We ran r²SCAN+SOC on the (100) surface of Hf2Rh2Au in P4/mbm (11.0 Å film) and found that its electron work function is 3.78 eV.

When SrLaAuGe(110) surface in No. 216 (7.9 Å film) is calculated with DFT-HSE06 (remark: doubtful: it includes the strain energy of another functional's geometry), the surface energy is 0.69 J/m^2.

When Rh4Al9In3 in P1 is calculated with PET-OMat-S (machine-learned potential), the enthalpy of formation is -0.47 eV per atom.

We ran DFT-PBEsol on Ga-site Se in ZnGa2O4 spinel (1 in 8) and found that its substitution energy E_sub is 5.94 eV.